formula; space group; system; theory; remark; result
β-trisilicon tetranitride; P63/m; Tc_Si center, charge -2, spin 1/2, about C1 symmetry, nucleus: Si with 4 N at 1.65 to 1.76 Å, 3.03 Å from the atom with the most spin; PBEsol on HSE06 geometries; -; net spin on the atom (in its Voronoi cell) 0.017 electrons
polar orthorhombic (Pca21) Hf0.5Zr0.5O2 with Sr on 3.12% of the cation sites and compensating vacancies on 1.56% of the O sites; -; (001) film at +2% biaxial strain, one quasi-random Zr16Hf15SrO63 cell, uniform polarization reversal through the tetragonal structure; LDA; "the same calculation in r2SCAN+rVV10 missed its lab check; the tetragonal structure is no minimum here, so the path may pass by others; real films switch at far lower fields"; "intrinsic coercive field from the path's steepest slope (forward) 11.1 MV/cm; intrinsic coercive field from the path's steepest slope (backward) 8.1 MV/cm"
fragmentation of surface-bound Al(N(CH3)2)Cl2 into AlCl2 and N(CH3)2 adsorbates on the aluminum-terminated (10-11) facet of Ni2Al3; -; -; harmonic transition-state theory on r2SCAN+rVV10//rev-vdW-DF2; the same calculation in rev-vdW-DF2 missed its lab check on barriers; "log10 of the forward rate constant in s⁻¹ (200 °C) 1.6; log10 of the forward rate constant in s⁻¹ (300 °C) 3.8; log10 of the forward rate constant in s⁻¹ (400 °C) 5.3; log10 of the backward rate constant in s⁻¹ (300 °C, per site at unit coverages) 7.4; log10 of the reaction probability per collision from the gas (300 °C) 0.0"
trimolybdenum silicide; Pm-3n; dissolved Al, rich limits set by the pure elements or spontaneous vacancies, ignoring other compounds; RPBE on r2SCAN geometries; "the same calculation in r2SCAN missed its lab check; this route is in doubt"; "equilibrium activation energy of diffusion by Mo vacancies, from its most stable site (Mo-rich) 5.83 eV; equilibrium activation energy of diffusion by Mo vacancies, from its most stable site (Si-rich) 3.79 eV"
the gas-phase ion-pair formation e⁻ + PGMEA → CH3OCH2CHCH3⁺ (rearranged) + OAc⁻ + e⁻; -; parent molecule: 1-methoxy-2-propyl acetate; CCSD(T)//ωB97X-D3(BJ); not checked against measurements; thermochemical threshold energy at 0 K 6.62 eV
nickel disilicide; Fm-3m; Ni-Si divacancy; PBEsol; "not checked against measurements; which defect holds an off-stoichiometry is unsure"; binding energy (positive if they attract) (Si vacancy and Ni vacancy) 0.08 eV
ruthenium metal; P63/mmc; Cu-S pair (Cu on Ru's site and S on Ru's site), 96-site supercell; RPBE on rescaled r2SCAN geometries; "not checked against measurements; only an order of magnitude, with no vibrational entropy"; "log10 of the equilibrium pairing constant (the pairs' concentration over the product of the lone atoms', all per host atom, in dilute solution at 100 °C) 5.3; log10 of the equilibrium pairing constant (the pairs' concentration over the product of the lone atoms', all per host atom, in dilute solution at 400 °C) 3.2"
interstitial H near the interface of pseudomorphic Al0.5Ga0.5N on GaN(0001); -; 2.6 Å into the Al0.5Ga0.5N from interface 2, the N face, (000-1), of GaN against Al0.5Ga0.5N, bonded to 1 Ga + 1 N at charge +1, bonded to 1 Al + 2 Ga at charge -1; TASK; "one site in one model; shallow levels aren't counted"; "stable charge with the Fermi level at the VBM of GaN 1 e; stable charge with the Fermi level at the CBM of GaN -1 e"
Aurivillius-phase SrBi2Ta2O9; Cmc21; N on O's site, on the 8b site with 1 Ta neighbours at a mean 1.89 Å, with the pure elements as reservoirs; rev-vdW-DF2 with HSE06 band edges; not checked against measurements; "formation energy with Fermi level in mid gap 4.41 eV; most stable charge with Fermi level in mid gap -1 e"
acid dissociation [RhCl(H2O)5]²⁺ ⇌ [RhCl(OH)(H2O)4]⁺ + H⁺ in water; -; -; ωB97M-V/SMD//B3LYP-D4 with 12 explicit outer waters; "this method missed its lab check; the method's mean absolute error on like measurements is 1.6 log units"; "pKa at 25 °C 1.2; standard Gibbs energy of reaction at 25 °C 7.1 kJ/mol"
otherwise Cl-covered Si(001)-2×1; -; "reaction C2H2(g) → C2H2* (addition to dangling bonds; one C atom bonds to each site) at the two atoms of one dimer (bare Si and bare Si), 2.36 nm² cell"; r2SCAN+rVV10; not checked against measurements; "adsorption energy before reaction (negative if bound) -0.82 eV; reaction energy (from the separated reactants to the product) -3.30 eV"
amorphous In-Zn oxide (In:Zn = 1:3); -; "Zn atom (bonded to 4 O; 3.12 Å from the defect) at two interstitial H from a split H2 (charge 0; as one H on metal and a hydroxyl; the metals nearest to either H are Zn at 1.6 Å, Zn at 2.3 Å, Zn at 2.4 Å, Zn at 2.4 Å and Zn at 2.6 Å)"; LAK on r2SCAN geometries; "such values missed their lab check; a learned potential made the glass"; quadrupole coupling C_Q of ⁶⁷Zn -15.2 MHz
niobium(IV) carbide; Fm-3m; La diffusion by exchange with a vacancy, on Nb's site, paired with a vacancy of Nb; optB86b-vdW on r2SCAN geometries; "not checked against measurements; an upper bound; activation energies built on it missed their lab check"; "migration barrier (in all three dimensions) 4.44 eV; top of the highest hop in which the guest moves (above the lowest guest-vacancy pair) 3.51 eV"
GaMe3 adsorbed on fluorinated anatase TiO2(001), with 4.7 terminal F per nm²; -; coverage 0.78 per nm², intact; r2SCAN+rVV10; the real surface's reconstruction is left out; "net Bader charge on the adsorbate 0.12 e; vacuum level shift on adsorption -0.51 eV"
CdTe; F-43m; cleavage on the (100) plane, cut between atomic planes 1.64 Å apart, with Te outermost on one side and Cd on the other; r²SCAN; -; "traction (at a rigid opening of 1.05 Å) 12.3 GPa; traction (at a rigid opening of 1.4 Å) 11.2 GPa; traction (at a rigid opening of 1.9 Å) 6.57 GPa; traction (at a rigid opening of 2.6 Å) 2.44 GPa; traction (at a rigid opening of 3.6 Å) 0.59 GPa"
OH adsorbed on Mo(321) precovered with 7.2 Br per nm²; -; 1.11 nm² cell; rev-vdW-DF2; -; "net Bader charge on the adsorbate -0.61 e; work function change on adsorption -0.09 eV; highest harmonic wavenumber of the adsorbate 3567 cm-1"
hydroxylated α-Al2O3 (0001) with terminal and bridging OH densities of 5.1 and 5.1 nm⁻² respectively; -; reaction O-H* + SiH3(NiPr2) → O-SiH3* + HNiPr2 (first ligand exchange), 1.37 nm² cell; HSE06-D3(BJ)//r2SCAN+rVV10; not checked against measurements; "adsorption energy before reaction (negative if bound) -0.79 eV; reaction energy (from the separated reactants to the separated products) -0.92 eV; reaction energy (from the separated reactants to the adsorbed products, before desorption) -1.49 eV; desorption energy of the gaseous product 0.57 eV"
Ta2AlC; P63/mmc; Zr migration by the vacancy mechanism, starting from Zr on Al's site and a vacancy of Al, whose lowest pair has Zr moved to Ta's site; r²SCAN; this method missed its lab check; activation energy of diffusion at a fixed vacancy concentration 1.18 eV
amorphous In-Ga-Zn oxide (In:Ga:Zn = 1:4:1); -; "O atom (bonded to 3 Ga; to 1 In and 3 Ga without the defect; 3.97 Å from the defect) at an O vacancy holding one H (charge -1; as H on metal; the missing O was bonded to 1 In, 1 Ga and 1 Zn; nearest metals Ga at 1.5 Å, In at 1.8 Å, Zn at 2.3 Å, In at 3.4 Å and Ga at 3.6 Å)"; LAK on r2SCAN geometries; "such values missed their lab check; a learned potential made the glass; metals trap two of the electrons, and in HSE06 such forms are almost never as stable as charge +1"; quadrupole coupling C_Q of ¹⁷O 3.99 MHz
GaEt3 adsorbed on 4H-SiC(0001), with one H on each top Si atom; -; coverage 1.02 per nm², intact; ωB97M-V//r2SCAN+rVV10; not checked against measurements; adsorption energy (negative if bound) -0.71 eV
Rh2Si; Pnma; Co2Si-type structure, axes b < a < c, in shear on (010) along [100], other stresses relaxed; r²SCAN; -; shear modulus (at small strain) 137 GPa
a free-standing (-111) film of 6 cation layers cut from monoclinic (P21/c) HfO2; -; with 2 H2O taken up on each face, doped with 2 La for Hf and 1 O vacancy per 44 Å² cell, dopants in the second cation layer; r2SCAN+rVV10; this method missed its lab check; segregation energy from the film's middle (negative if favorable) -0.146 eV per La
amorphous In2O3; -; "O atom (of a hydroxyl; neighbours In at 2.20 Å (which has 6 O), In at 2.26 Å (3 O), In at 2.44 Å (6 O); H at 0.973 Å; 0.97 Å from the defect) at interstitial H (charge -1; as a hydroxyl; nearest metals In at 2.6 Å, In at 2.7 Å, In at 2.8 Å, In at 3.5 Å and In at 3.6 Å)"; LAK ΔSCF on r2SCAN geometries; "a learned potential made the glass; the structure isn't a minimum in HSE06; it may ionize in a larger cell; metals trap two of the electrons, and in HSE06 such forms are almost never as stable as charge +1; includes a lasting rearrangement of the glass; without the cell's charged background, about 0.2 eV higher per unit of positive charge"; core-level O 1s binding-energy shift (relative to its element's mean in the defect-free film) 2.05 eV
amorphous InGaZnO_x (In/Ga/Zn molar ratio 1/2/1); -; "O atom (bonded to 2 Ga and 1 Zn; 2.63 Å from the defect) at an O vacancy holding two H (charge 0; as two H on metals; the missing O was bonded to 2 Ga and 1 Zn; nearest metals Ga at 1.7 Å, Zn at 2.6 Å, Ga at 2.6 Å, Ga at 3.1 Å and Ga at 3.1 Å)"; r²SCAN; "such values missed their lab check; a learned potential made the glass; includes a lasting rearrangement of the glass"; "quadrupole coupling C_Q of ¹⁷O 5.65 MHz; field-gradient asymmetry η 0.35"
zinc-blende GaAs; F-43m; interstitial Ta, net spin 3 μB at charge +2 and 2 μB at charge +1; HISS; -; "mass-weighted displacement ΔQ between the charge states (+2/+1) 2.77 amu^½ Å; largest displacement of an atom between the charge states (+2/+1) 0.11 Å"
titanium silicocarbide; P63/mmc; Mo diffusion by exchange with a vacancy, on Si's site, paired with a vacancy of Si; optB86b-vdW on r2SCAN geometries; the same calculation in r2SCAN missed its lab check; activation energy of diffusion at a fixed vacancy concentration 0.88 eV
WCl6(g) + 2 (CH3)2NNH2(g) = W(s) + 2 CH3NCH2(g) + N2(g) + 6 HCl(g); -; -; ωB97M-V with measured sublimation enthalpies; this method missed its lab check; reaction enthalpy at 298 K -0.21 eV
reaction Ni(CH3N(CH3)CH2CHN(CH3)CH3)Cl2* → NiCl2* + CH3N(CH3)CH2CHN(CH3)CH3* on Ni/Si-terminated NiSi(010) (axes b < a < c); -; -; optB88-vdW//rev-vdW-DF2; "the same calculation in rev-vdW-DF2 missed its lab check; further bonds break past the saddle"; activation barrier from the adsorbed reactant 0.14 eV
F on O's site in amorphous Ga-Zn oxide (Ga:Zn = 2:1); -; -; HISS; "a learned potential made the glass; not checked against measurements"; standard deviation over sites of the transition level (+1/-1) 0.32 eV
Hf2Si2O5N2 glass; -; reaction Si-N + H2 → Si-H + H-N of one molecule with one Si-N bond, at one 1.78 Å bond picked for a low product, with the attacked Si bonded to 3 O and 1 N, and the leaving N to 3 Si at angles of 116° and 120° to the bond; transition-state theory on r2SCAN+rVV10; "not checked against measurements; a learned potential made the glass; may be several orders of magnitude too high; the search is unsure in glasses with a metal; no tunnelling or back reaction"; "log10 of the rate constant in s⁻¹ (once the molecule is beside the bond, 25 °C) -7.1; log10 of the rate per bond in s⁻¹ (in equilibrium with the gas at 1 bar, 25 °C) -20.2"
bare (111)-oriented copper surface; -; ordered monolayer of the phosphonic acid C10H6F17O3P (R-PO(OH)2 → RPO3H* + ½ H2, R = 1H,1H,2H,2H-perfluorodecyl); BEEF-vdW on rev-vdW-DF2 geometries; "not checked against measurements; a small difference, which magnifies errors"; reaction energy per added molecule (on going from 2.60 to 3.04 per nm², negative if favourable) -3.1 eV
bare (0001)-oriented titanium surface; -; ordered monolayer of the amine C12H27N (R-NH2 → RNH2*, R = dodecyl), 3.85 molecules per nm², 2 per cell; rev-vdW-DF2; "this kind of calculation missed its lab check; r2SCAN+rVV10's magnetism here may be an artefact; without spin, though the layer may be magnetic"; monolayer thickness (from the uncoated surface's top atom to the molecules', not counting H) 12.6 Å